Q: What does transition-state theory on ωB97M-V//r²SCAN+rVV10 give for tricarbonyl(trimethylenemethane)ruthenium adsorbed on a full inhibitor layer of aniline (bound by aniline → C6H6N* + H*; 1.7 per nm²), less one molecule per cell, on bare amorphous HfO2 (1.19 nm² cell) (remark: not checked against measurements; one patch of a glass that a learned potential made; the reference layer relaxed to a lower form; with estimated vibrations)?
A: The Arrhenius E$_{des}$ for intact molecular desorption at 250 °C is 1.07 eV, the log10(k$_{des}$/s⁻¹) for molecular desorption at 150 °C is 5.0, the log10(k$_{des}$/s⁻¹) for molecular desorption at 250 °C is 7.5 and the log10(k$_{des}$/s⁻¹) for molecular desorption at 350 °C is 9.2.

Task: estimate the transition-state theory on rev-vdW-DF2//r²SCAN+rVV10 result for the reaction O-[C4H12NSi]* + Mo(NMe2)4 → O-Mo(NMe2)3* + [C4H12NSi]NMe2 (Mo(NMe2)4 = tetrakis(dimethylamido)molybdenum) at a full inhibitor layer of bis(dimethylamino)dimethylsilane (bound by SiMe2(NMe2)2 + H* → SiC4H12N* + C2H7N; 2.1 per nm²), less one molecule per cell, on a-SiO$_{2}$ with an OH site density of 4.1 sites/nm² (at a gas pressure of 10 Pa, in a 1.45 nm² simulation cell) (remark: not checked against measurements; an unconfirmed saddle; one patch of a glass that a learned potential made; the reference layer relaxed to a lower form; the slab has a lower form; with estimated vibrations).
Answer: log10(k/s⁻¹) from the adsorbed state at 250 °C -9.1

Q: What does rev-vdW-DF2//r²SCAN+rVV10 give for the reaction Ge2H6 → GeH2(GeH3)* + H* (opening one of the surface's Si-Si bonds) on Si(110) surface with each topmost Si atom capped by one hydrogen atom (simulation cell cross-section 1.25 nm²) (remark: r2SCAN+rVV10 missed its lab check on barriers; a higher saddle may lie on the way; other bonds change too)?
A: The E$_{TS}$ − E$_{IS}$, with the adsorbed state as initial state (IS) is 2.24 eV and the ΔE‡ relative to the separated reactants is 1.99 eV.

Q: What does transition-state theory on rev-vdW-DF2//r²SCAN+rVV10 give for the reaction Ru(C6H6)(chd) → C12H13Ru* + H* (by C-H scission; Ru(C6H6)(chd) = (benzene)(1,3-cyclohexadiene)ruthenium) at a full inhibitor layer of aniline (bound by aniline → C6H6N* + ½ H2; 5.4 per nm²), less one molecule per cell, on bare Cu(111) (1.48 nm² cell, gas at 10 Pa) (remark: not checked against measurements; a higher saddle may lie on the way; a surface atom is drawn up, over an unknown barrier; an unconfirmed saddle; with estimated vibrations)?
A: The log k$_{b}$ (base 10, backward reaction, s⁻¹) at 250 °C is 8.6.

Task: estimate the rev-vdW-DF2//r²SCAN+rVV10 result for bis(ethylcyclopentadienyl)ruthenium adsorbed on a full inhibitor layer of (dimethylamino)trimethylsilane (bound by SiMe3(NMe2) → SiC3H9* + C2H6N*; 1.1 per nm²), less one molecule per cell, on O-precovered Ru(0001) (θ = 0.25 ML, hcp hollows, 2×2 structure) (simulation cell cross-section 1.76 nm²) (remark: not checked against measurements).
Answer: energy change on adsorption of the intact molecule (negative if bound) -1.21 eV

Task: estimate the transition-state theory on optB88-vdW//r²SCAN+rVV10 result for tricarbonyl(trimethylenemethane)ruthenium adsorbed on a full inhibitor layer of isopropanol (bound by iPrOH → C3H7O* + ½ H2; 5.0 per nm²), less one molecule per cell, on bare (100) face of TiN (simulation cell cross-section 1.78 nm²) (remark: not checked against measurements; its electronic state is in doubt; with estimated vibrations).
Answer: log10(k$_{des}$/s⁻¹) for molecular desorption at 150 °C 10.1, log10(k$_{des}$/s⁻¹) for molecular desorption at 250 °C 11.6 and log10(k$_{des}$/s⁻¹) for molecular desorption at 350 °C 12.5

Task: estimate the transition-state theory on r²SCAN+rVV10 result for the reaction HfCl4 → HfCl3* + Cl* at a full inhibitor layer of (tert-butyl)(dimethylamino)dimethylsilane (bound by SiMe2(tBu)(NMe2) → SiC8H20N* + ½ H2; 2.0 per nm²) on clean tungsten (110) surface (at a gas pressure of 10 Pa, in a 1.48 nm² simulation cell) (remark: not checked against measurements; from a constrained structure, not a true saddle; the inhibitors move aside, over an unknown barrier; the top may be a constrained point on the way into the layer; with estimated vibrations).
Answer: Arrhenius activation energy of the surface reaction starting from the adsorbed state at 250 °C 1.57 eV, log₁₀ of the Arrhenius prefactor for the surface reaction starting from the adsorbed state, in s⁻¹, at 250 °C 12.1, log10(k/s⁻¹) from the adsorbed state at 250 °C -3.1, log k$_{b}$ (base 10, backward reaction, s⁻¹) at 250 °C -9.0 and log10 of the reaction probability at 250 °C -16.0

Q: What does r²SCAN+rVV10 give for bis(cyclopentadienyl)dimethylhafnium adsorbed on wurtzite CoO(0001) with 5.7 bridging OH per nm² (a model of native cobalt oxide) (simulation cell cross-section 1.40 nm²)?
A: The adsorption entropy ΔS$_{ads}$ at 250 °C and 1 bar, harmonic approximation is -186 J/(mol K).